| Crystal | Space group | System | Theory | ⁵⁷Fe Mössbauer isomer shift δ [mm/s] |
|---|---|---|---|---|
| Li<sub>2</sub>NiFe<sub>2</sub>O<sub>5</sub> | Cmcm | element: Fe | r2SCAN, calibrated | 0.52 |